At the ωB97X-D3(BJ) level, gaseous Ag(O2CH)⁻ (doublet, anion of: (formato)silver) shows a length of the shortest bond between central Ag and ligand O of 2.534 angstrom, a largest Ag–O separation between centre and ligand of 2.569 angstrom and an O–Ag–O angle of 52 °.